| Formula | Symmetry | Functional | Result |
|---|---|---|---|
| BiTeSe3 | #11 | hybrid DFT (HSE06) | calculated band gap Eg 0.0 eV |
| LiNp2F8 | #12 | r²SCAN+U | ΔEf -3.9 eV/atom |
| Li2BeBr4 | #121 | r²SCAN+rVV10 shifted to the HSE06 gap | RI (long-wavelength limit) 1.72; electronic dielectric constant 2.96; RI at 589 nm 1.75; birefringence in the long-wavelength limit 0.015; birefringence at 589 nm 0.015; Abbe number 41 |
| Ni2PtAu | #123 | DFT (r2SCAN) | magnetization 0.42 T; electron spin polarisation at εF -65 % |
| Zr4Rh7Ga6 | #229 | DFT (r2SCAN) | Vzz at the Zr nucleus 12.8 ×10²¹ V/m²; asymmetry parameter η of the Zr EFG tensor 0.00; magnitude of the Zr quadrupole coupling constant 54.7 MHz; highest ν_NQR(Zr) 16.4 MHz; Vzz at the Ga nucleus 0.25 ×10²¹ V/m²; asymmetry parameter η of the Ga EFG tensor 0.00 |
| NbRu2Au | #123 | DFT (r2SCAN) | ε2 at 0.5 eV excluding the intraband (Drude) term 23; ε2 at 0.75 eV excluding the intraband (Drude) term 35; ε2 at 1 eV excluding the intraband (Drude) term 35; ε2 at 1.25 eV excluding the intraband (Drude) term 36; ε2 at 1.5 eV excluding the intraband (Drude) term 48; ε2 at 2 eV excluding the intraband (Drude) term 51 |
| V2W3Cr | #65 | DFT (r2SCAN) | V/N 14 Å^3/atom |
| KNp2Cl8 | #2 | r²SCAN+rVV10 | ΔEf -2.4 eV/atom |
| C12H24Cl4CuN6O8S2 | #2 | hybrid DFT (HSE06) | maximum magnitude of the atomic-sphere moment μ(Cu) 0.72 Bohr magnetons |
| Cr8O21 | #2 | r²SCAN+U | average Bader charge of Cr 2.16 e; average Bader charge of O -0.82 e |
| CeSe2Br2 | #2 | r²SCAN+rVV10 | effective hole mass 19° away from the [1−11] direction 3.5 m_0; hole effective mass at 4° from the b axis 16 m_0; m* of holes at 19° from the normal to (100) 20 m_0 |
| Co6Al19 | #12 | DFT (r2SCAN) | second-order elastic constant C11 246 GPa; second-order elastic constant C12 90.9 GPa; second-order elastic constant C13 70.0 GPa; second-order elastic constant C22 213 GPa; second-order elastic constant C23 60.5 GPa; second-order elastic constant C33 265 GPa |
| BaCaCuGeSi2 | Fmmm | DFT (r2SCAN) | calculated band gap Eg 0.0 eV |
| Y2Cu2O2TeSe | #99 | DFT (r2SCAN) | electron eff. mass (ab plane) 0.31 m_0; electron effective mass me* along the c direction 0.59 m_0 |
| Sr2NiAu | Amm2 | DFT (r2SCAN) | DOS at EF 0.47 per eV per atom |
| Ca2TaVO6 | P21/c | r²SCAN+U | CBM effective mass 1.60 m_0 |